When GaP0.6As0.4 (alloy, F-43m) is measured, the smallest direct gap is 2.16 eV (polycrystal, 1e+17 carriers per cm³, 300 K, electroreflectance).
Q: What does TASK give for the (010) facet of ordered GaP0.6As0.4 (Imm2, orthorhombic) (9.8-Å-thick slab)?
A: The calculated smallest direct gap is 2.464 eV.

Q: What does HSE06 give for a Sc_Gd center (site 1 of 3) in monoclinic gadolinium(III) oxide (substitution level 1/12)?
A: The ΔE_sub is 0.13 eV.

Q: What does GW (G0W0 from r2SCAN) give for TaNb2Se6H3 (Cm, monoclinic)?
A: The calculated E_gap is 2.29 eV.

Task: estimate the r2SCAN+D3(BJ) result for a two-dimensional (2D) nanosheet of SbTeCl (P3m1, trigonal) (3-layer).
Answer: average nearest-neighbour interatomic distance 2.908 Å, z_max − z_min of the atomic positions 16.03 Å and average layer-to-layer distance 6.360 Å

Task: estimate the PBEsol result for the (11-20) facet of Pd2AuAgSn4 (P-3m1, trigonal) (10.4-Å-thick slab).
Answer: vacuum work function 4.46 eV

Q: What does HSE06 give for a P_Se center (2-fold site) in Ag2TeSe4 (Pbam, orthorhombic) (substitution level 1/16) (remark: doubtful: the cells may differ in a second way, such as a distortion that only some of them made, so their differences needn't come from the stated change)?
A: The density of electronic states g(E) within roughly 0.4 eV on either side of the Fermi level is 0.270 states/eV per atom.

Task: estimate the WC result for Y6Zn3Si2Ge (C2/m, monoclinic) (remark: doubtful: it includes the strain energy of another functional's geometry).
Answer: alloy formation enthalpy from the P4/mmm parent compounds Y2ZnSi and Y2ZnGe 0.276 meV per atom

Task: estimate the LDA result for an In_Sc center in BaScO3 (Pm-3m, cubic) (substitution level 1/8).
Answer: density of electronic states g(E) within roughly 0.4 eV on either side of the Fermi level 0.948 states/eV per atom

Task: estimate the r²SCAN result for the (100) surface of Ta5Pd (Cmmm) (9.2 Å film).
Answer: density of electronic states g(E) within roughly 0.2 eV on either side of the Fermi level 1.049 states/eV per atom

Q: What does SevenNet-0 (machine-learned potential) give for Mg4ZnNi3O8 (P-6m2, hexagonal)?
A: The Voigt–Reuss–Hill shear modulus is 36.21 GPa, the Young's modulus (Voigt–Reuss–Hill average) is 98.58 GPa, the highest Γ-point phonon frequency of the simulation cell is 456.7 cm^-1, the Hill-averaged Poisson ratio is 0.361, the aggregate compressional wave velocity VP is 6.279 km/s and the isotropic aggregate VS is 2.926 km/s.

Task: estimate the r²SCAN result for the (110) facet of VWGeSi3 (P4mm, tetragonal) (11.3-Å-thick slab).
Answer: density of electronic states g(E) within roughly 0.2 eV on either side of the Fermi level 0.573 states/eV per atom

Q: What does PET-OMAD-S (machine-learned potential) give for Ta8Rh2GaSn (P422, tetragonal)?
A: The elastic-constant Debye temperature TD is 273.4 K.

Q: What does PBEsol give for KTcO3 (P21/m, monoclinic)?
A: The atomic volume is 20.9 A^3/atom.

Q: What does PBEsol give for the (101) facet of Nb5Ga3 (I4/mcm, tetragonal) (6.8-Å-thick slab)?
A: The density of electronic states g(E) within roughly 0.2 eV on either side of the Fermi level is 0.909 states/eV per atom.

Q: What does PBEsol give for the (101) facet of Y2ScCu3 (P4/mmm, tetragonal) (9.6-Å-thick slab)?
A: The vacuum work function is 3.53 eV.

Q: What does PBEsol give for a Mo_Pt center in PtS (platinous sulfide) (P42/mmc, tetragonal) (doped with 12.5% molybdenum) (remark: doubtful: the moment doesn't fit the electron count, so bands are partly filled on this k-mesh)?
A: The net spin magnetisation per cell is 3.536 μ_B and the maximum spin magnetic moment on a single atom is 2.081 μ_B.

Task: estimate the r²SCAN result for the (100) facet of FePdP (P4/nmm, tetragonal) (10.8-Å-thick slab).
Answer: density of electronic states g(E) within roughly 0.2 eV on either side of the Fermi level 0.516 states/eV per atom, spin polarization P close to the Fermi level -41.01 % and maximum spin magnetic moment on a single atom 2.453 μ_B

Q: What does MACE-MPA-0 (machine-learned potential) give for SrAu3Ga (P4/nmm, tetragonal)?
A: The atomic volume is 23.1 A^3/atom.

Q: What does SOGGA11 give for a V_I⁰ center (2-fold site) in Zn3PBrI2 (Pm, monoclinic) (28 atoms per supercell)?
A: The net spin magnetisation per cell is 1 μ_B and the maximum spin magnetic moment on a single atom is 0.290 μ_B.

Task: estimate the PBEsol result for the (10-11) facet of D019 Fe3Ge (15.1-Å-thick slab).
Answer: average nearest-neighbour interatomic distance 2.442 Å, film thickness (nucleus to nucleus) 14.12 Å and minimum distance between any two atoms 2.352 Å

Q: What does PET-MAD-S 1.6 (machine-learned potential) give for Sc4RhPd3 (P4/mmm, tetragonal)?
A: The bulk elastic modulus is 108 GPa.

Q: What does PBEsol give for BaMg2Ag4Zn (R-3m, rhombohedral) (remark: without LO-TO splitting)?
A: The highest-frequency Γ mode without LO–TO splitting is 246 cm^-1.

Q: What does r²SCAN give for the (100) surface of WPtAu (P4/nmm) (6.9 Å film)?
A: The vacuum work function is 4.83 eV.

Task: estimate the HSE06 result for a La_Sr center in Sr2RuTlO6 (C2/m, monoclinic) (substitution level 1/6) (remark: not the ground state).
Answer: calculated largest spacing between adjacent energy levels near the Fermi level 0.833 eV, calculated E_gap (HOMO-LUMO) 0.000 eV, net spin magnetisation per cell 8 μ_B and maximum spin magnetic moment on a single atom 2.044 μ_B